First-principles data

Compound, Space group, Method, Mean electron mass [m_e]
Zr2Ir2BiSb, P-4m2, SCAN+rVV10, 0.17